First-principles data

According to r2SCAN+SOC, n-type conduction in Cu₃NbS₂Se₂ in #35 has a 300 K Seebeck coefficient when doped to 1e+18 carriers per cubic centimeter of -612 uV/K, a 300 K Seebeck coefficient when doped to 1e+19 carriers per cubic centimeter of -415 uV/K, a 300 K Seebeck coefficient when doped to 1e+20 carriers per cubic centimeter of -224 uV/K and a 300 K Seebeck coefficient when doped to 1e+21 carriers per cubic centimeter of -76 uV/K. At the r2SCAN+SOC level, n-type conduction in O₁₄P₄Rh₂Sr in #2 shows a 900 K Seebeck coefficient when doped to 1e+18 carriers per cubic centimeter of -761 uV/K, a 900 K Seebeck coefficient when doped to 1e+19 carriers per cubic centimeter of -563 uV/K, a 900 K Seebeck coefficient when doped to 1e+20 carriers per cubic centimeter of -365 uV/K and a 900 K Seebeck coefficient when doped to 1e+21 carriers per cubic centimeter of -168 uV/K.